DFT results

## TiTaMo2Co12 (P-6m2), neutral Ta-on-Mo antisite defect, 48-atom supercell, referenced to the pure elements
GGA-PBEsol results
E_f: -0.6 eV

## Sc3GaO (P63/mmc), neutral O vacancy, 30-atom cell, from the pure elements
MACE-MPA-0 (machine-learned potential) results
E_f: 6.3 eV